Computed values

- CuCoOS [Cm]: PBEsol d_avg (Co site to first-shell neighbours) 2.230 Å
- Pt3Co5Si8 [No. 8]: PBE d_avg (Co site to first-shell neighbours) 2.513 Å